Calculations on monoclinic Ca<sub>2</sub>HgO<sub>2</sub>(O<sub>2</sub>) (C2/m) with DFT-r2SCAN yield an atomic volume of 15.5 Å3/atom.
With DD-RSH-CAM, as a correction to r²SCAN, we obtain for trigonal La<sub>4</sub>Nd<sub>2</sub>O<sub>9</sub>(0001) surface (P-3m1) (remark: about 0.4 eV less on a face of like energy; 4f levels left out) a depth of the valence band maximum below the vacuum level from DD-RSH-CAM of 7.05 eV and an electron affinity (EA) from the DD-RSH-CAM hybrid functional of 0.70 eV.